DFT results

compound, case, functional, remark, result
adsorbed cyclo-CH(O)CHCH2CH2CHCH on the (100) surface of rhodium, -, RPBE//rev-vdW-DF2, the same calculation in rev-vdW-DF2 missed its lab check, "formation energy referenced to gas-phase H2O, CH4 and H2 7.51 eV"
C vacancy near the interface of SiO2 on the (11-20) face of 4H-SiC, "0.7 Å into the 4H-SiC from interface 1, at a site bonded to 4 Si, Fermi level at the VBM of 4H-SiC, against graphite", HISS, one site in one model; the defect moves or rebonds away from this site; includes a wider rearrangement of the stack; not checked against measurements, defect formation energy in charge state 0 2.82 eV